DFT results

two-atom system of uncharged Ga and Mo in free space, lowest-lying state found, central collision (b = 0), energy in the centre-of-mass frame by scalar-relativistic r2SCAN (remark: not checked against measurements) -> internuclear separation at closest approach for E = 1 eV 1.969 Å, internuclear separation at closest approach for E = 3 eV 1.832 Å, internuclear separation at closest approach for E = 10 eV 1.600 Å, internuclear separation at closest approach for E = 30 eV 1.359 Å, internuclear separation at closest approach for E = 100 eV 1.081 Å, internuclear separation at closest approach for E = 300 eV 0.836 Å